First-principles data

Task: estimate the r²SCAN+rVV10 result for Si0.5Ge0.5(100)-(2×1), one H on each dimer atom, with 4.9 H nm⁻² subsequently substituted by Br (1.23 nm² cell) (remark: from a provisional projection; one random arrangement of the alloy).
Answer: mean Br-Si ICOHP (added Br bonded to 1 Si) -6.47 eV and mean Br-Si bond order ICOBI (added Br bonded to 1 Si) 0.94